{"compound": "anti-Th3P4-type La4Bi3", "method": "PBEsol", "atomic volume [A^3/atom]": 33}
{"compound": "anti-NiAs-type NbN", "system": "biaxially strained by -1% in the (0001) plane", "method": "PBE", "remark": "without LO-TO splitting", "highest-frequency Γ mode without LO–TO splitting [cm^-1]": 642}
{"compound": "ordered In0.25Ga0.75As", "space_group": "Amm2", "system": "biaxially strained by +3% in the (001) plane", "method": "PBEsol", "remark": "without LO-TO splitting", "highest-frequency Γ mode without LO–TO splitting [cm^-1]": 239}
{"compound": "NaInRe2O8", "space_group": "I-4", "method": "r2SCAN", "theoretical smallest direct gap [eV]": 2.114}